* B20 CoGe, (001) facet, thickness t = 7.0 Å: GGA-PBE work function 4.5 eV